[ωB97M-V//r2SCAN+rVV10] bare bixbyite Y2O3(111) surface, ligand transfer O* + SiF4 → O-SiF3* + F*, which hands F to a top Y atom (originally bonded to 5 O), 1.94 nm² cell (remark: not checked against measurements): adsorption energy before reaction (negative if bound) = -2.51 eV
[rev-vdW-DF2] the reaction CH2OH* → CHOH* + H* on Al/Ru-terminated RuAl(110): d_TS(C-H), breaking bond = 1.47 angstrom, magnitude of the TS imaginary frequency with the slab atoms held fixed = 745 cm-1, q_Bader(ads) at the TS = -0.59 e, E_ZPE(TS) − E_ZPE(IS) = -0.09 eV
[rev-vdW-DF2] atomic N adsorbed on Ru(0001) precovered with 4.9 C2H5 per nm², 1.02 nm² cell (remark: the layer has a lower arrangement that the search missed; the search may have missed a lower arrangement of the layer): net adsorbate charge (Bader partitioning of the electron density) = -0.87 e, ΔWF on adsorption = 0.12 eV, top harmonic vibrational frequency of the adsorbed species = 552 cm-1
[DD-PBE0 on r2SCAN+rVV10 geometries] (Er, H) co-doped rutile TiO2 (1 Ti-site Er and 1 interstitial H in 16 f.u.), lowest arrangement found, stress-free, space group P1 (remark: not checked against measurements; the rutile cell can't hold a distortion that may lower it; 4f levels left out): calculated VBM–CBM gap = 3.19 eV
[r2SCAN] amorphous In-Ga mixed oxide with a molar In-to-Ga ratio of 2:1, In atom (bonded to 6 O at 2.10 to 2.31 Å), defect-free, quenched sample 8 (remark: such values missed their lab check, which had only other elements; a learned potential made the glass): quadrupole coupling constant C_Q of ¹¹⁵In = -155 MHz, η (EFG) = 0.81
[rev-vdW-DF2//r2SCAN+rVV10] Zr(NEtMe)4 adsorbed on bare wurtzite ZnO(10-10), coverage 0.54 per nm², intact (remark: not checked against measurements): adsorbate binding energy E_b (more negative = stronger binding) = -3.31 eV
[r2SCAN + Landauer transport] Ag at the Σ9 (114)[1-10] symmetric tilt grain boundary in fcc Rh, substituting for Rh, 3.26 solute atoms per nm² (remark: this method missed its lab check on pure metals' clean boundaries; may not be converged): segregation-induced change in GB specific resistance = 0.161 fΩ m², RA = 0.570 fΩ m², ⟨R⟩, average electron reflection probability = 57.5 %, area-normalized Landauer conductance = 1.008 ×10¹⁵ S/m²
[r2SCAN+rVV10] bare Mo(110), Hf atom (bonded to 3 N and C, and to 3 Mo of the surface) of intact adsorbed HfCp(NMe2)3, coverage 0.89 per nm² (remark: partly dissociated, with a bond stretched by over 18%): shortest Hf-N bond distance = 2.04 angstrom, max. Hf-N bond distance = 2.24 angstrom, bond length d(Hf-C) = 2.88 angstrom, minimum adsorbate–substrate bond length d(Hf–Mo) = 3.03 angstrom, longest adsorbate–surface Hf–Mo bond = 3.23 angstrom, height relative to the topmost heavy atom of the surface before adsorption = 2.6 angstrom
[r2SCAN] amorphous In-Ga-Zn-O (In:Ga:Zn = 2:3:1), Ga atom (bonded to 4 O at 1.84 to 1.90 Å), defect-free, quenched sample 5 (remark: such values missed their lab check; a learned potential made the glass): ⁷¹Ga quadrupolar coupling constant C_Q = -15.1 MHz, η (EFG) = 0.85
[DD-PBE0 on HSE06 geometries] aluminum nitride (AlN), Li_Al–S_N complex, charge +1, spin 1, about Cs symmetry, nucleus: Al with 4 N at 1.88 to 1.90 Å, 4.62 Å from the atom with the most spin, mean of 2 alike (remark: the isotropic part lacks core polarization): a_iso(²⁷Al) = 1.46 MHz, ²⁷Al anisotropic hyperfine constant b (A∥ = a + 2b) = 0.48 MHz
[LDA] wurtzite polymorph of Al0.75Sc0.25N with P substituting for 2.08 of every 100 anions, stress-free, one quasi-random Al36Sc12PN47 cell, uniform polarization reversal through the layered hexagonal structure (remark: not checked against measurements): barrier height for polarization switching = 111.3 meV per formula unit, total energy change on polarization reversal with the dopant configuration frozen = 12.9 meV per formula unit, half of the polarisation reversal 2P_s along the c-axis = 113.0 μC cm⁻²
[r2SCAN+rVV10] Cl2 adsorbed on Si(111), with one Cl on each top Si atom, coverage 0.87 per nm², intact: deformation energy of the surface = 0.00 eV, E_def(adsorbate) = 0.00 eV, adsorbate-surface interaction energy E_int at the adsorbed geometry = -0.17 eV, change in nonlocal dispersion energy on adsorption = -0.12 eV, change in zero-point vibrational energy on adsorption = 0.01 eV, top harmonic vibrational wavenumber of the adsorbate = 553 cm-1
[PBE0-D3(BJ)//ωB97X-D3(BJ)] gas-phase dissociation PtMe3(NH2) → PtMe3 + NH2 (remark: not checked against measurements): bond strength (BDE, 0 K) = 2.49 eV
[HSE06 on r2SCAN geometries] amorphous Ga-Zn mixed oxide with a molar Ga-to-Zn ratio of 5:1, Ga atom (bonded to 4 O and 1 H; to 4 O without the defect; 1.78 Å from the defect) at an O vacancy holding one H (charge -1; as H on metal; the missing O was bonded to 2 Ga and 1 Zn; nearest metals Ga at 1.4 Å, Ga at 1.8 Å, Zn at 2.8 Å, Ga at 3.2 Å and Ga at 3.3 Å) (remark: such values missed their lab check; a learned potential made the glass; metals trap two of the electrons): ⁷¹Ga quadrupolar coupling constant C_Q = 21.8 MHz
[r2SCAN] added Pt atom in a-Ru80P20, relaxed from the largest voids, mean over sites (remark: a learned potential made the glass): Bader effective charge of Pt at the easiest hop's saddle, positive for electron loss = -0.47 e, Bader volume of Pt at the transition state of the easiest hop = 16.9 Å³, local magnetic moment of Pt at the transition state of the lowest-barrier jump = 0 μ_B, distance between Pt and the closest neighboring atom at the saddle point of the lowest-barrier jump = 2.29 angstrom
[HSE06] extra O atom at an interstitial site near the amorphous SiO2/amorphous InGaZnO4 interface, 4.7 Å into the amorphous InGaZnO4 from interface 1, bonded to 1 In + 1 O + 1 Zn at charge +2, bonded to 1 Ga + 1 In + 1 Zn at charge -2 (remark: one site in one model): net spin polarization N↑ − N↓ in charge state 0 = 0.00 μ_B, shortest bond length of the O atom, to O, charge state 0 = 1.451 angstrom, net atomic charge on the O atom from IAO population analysis, charge state 0 = -0.56 e
[r2SCAN] GaP in F-43m, Cu on Ga's site at the P core of the 30° Shockley partial, Burgers vector 1/6⟨112⟩, line along ⟨110⟩, glide plane (111), core structure: glide set, with its core atoms paired along the line, one defect per 15.4 Å of line: Cu nearest-neighbour distance at the dislocation core (q = -2) = 2.29 angstrom, Löwdin charge on Cu at the dislocation core in charge state -2 = 0.76 e, distance from the dislocation core center to the most stable site, q = -2 = 1.7 angstrom, excess Voronoi volume of its most stable site in the clean dislocation core, for charge state -2 = 9.5 %
[PBEsol] hydroxyl-covered (0001) facet of hexagonal-phase La2O3 (10.0 OH/nm²), band of the bend of OH bonded to two La (mixed with the bend of OH bonded to three La; one mode per cell) at the reacting site after the step O-H* + HfCl4 → O-HfCl3* + HCl, 1.2 nm² cell (remark: not checked against measurements; one of several forms of this termination; the product may have lower forms; less sure, as it couples to atoms that were held): surface-normal component of the infrared intensity per cell = 5.0 km/mol
[harmonic transition-state theory on rev-vdW-DF2] CH3CH(CH2)CH3* → CH3C(CH2)CH3* + H* step on Al-terminated D0₂₃-ZrAl3(110) (remark: this method missed its lab check on barriers): log10 k_f(200 °C) in s⁻¹ = 4.3, log10 k_f(300 °C) in s⁻¹ = 5.8, log10 k_f(400 °C) in s⁻¹ = 6.8, lg(k_rev/s⁻¹) at 300 °C, site-normalised, unit coverages = 6.5
[harmonic transition-state theory on rev-vdW-DF2] the reaction SiH3CH3* → SiH2CH3* + H* on Ru/Si-terminated CsCl-type RuSi(110) precovered with 2.1 tmm per nm², 0.97 nm² cell, tmm: trimethylenemethane (remark: this method missed its lab check on clean surfaces' barriers; it may split as it lands): log10 k_f(200 °C) in s⁻¹ = 8.6, log10 k_f(300 °C) in s⁻¹ = 9.4, log10 k_f(400 °C) in s⁻¹ = 9.9
[r2SCAN] amorphous In-Ga-Zn-O (In:Ga:Zn = 1:2:1), O atom (bonded to 1 In, 2 Ga and 1 Zn; 2.55 Å from the defect) at interstitial H (charge -1; as H on metal; nearest metals Ga at 1.6 Å, Zn at 2.1 Å, In at 2.8 Å, Zn at 3.0 Å and Zn at 3.2 Å) (remark: not checked against measurements; a learned potential made the glass; usually not the lowest form at this charge; without the cell's charged background, about 0.2 eV higher per unit of positive charge; with the core hole its sign may differ): initial-state O 1s core-level binding energy shift relative to the O average in the defect-free film = 0.62 eV, O 1s binding energy shift in the initial-state approximation, relative to the same atom without the defect = -0.08 eV
[HSE06] α-quartz SiO2 in P3221, Al_Si–Ga_Si complex, charge -1, spin 1/2, about C1 symmetry: integrated spin density summed over all Al sites = -0.01 electrons, integrated spin density summed over all Ga sites = -0.01 electrons, integrated spin density summed over all O sites = 1.01 electrons, integrated spin density summed over all Si sites = 0.00 electrons
[RPBE//rev-vdW-DF2] surface reaction SiBrCl3* → SiBrCl2* + Cl* over ZrSi2(021), Si-terminated, axes c < a < b (remark: not checked against measurements): reaction energy with each species adsorbed separately = -1.13 eV
[HSE06] monoclinic HfO2 in P21/c, N on O's site next to S on O's site, charge 0, spin 1/2, on the O site with 4 Hf at a mean 2.20 Å and the O site with 3 Hf at a mean 2.08 Å, about C1 symmetry, nucleus: O with 3 Hf at 2.02 to 2.23 Å, 4.86 Å from the atom with the most spin (remark: this charge is never the stable one): integrated p spin density inside the atomic PAW sphere = 0.021 electrons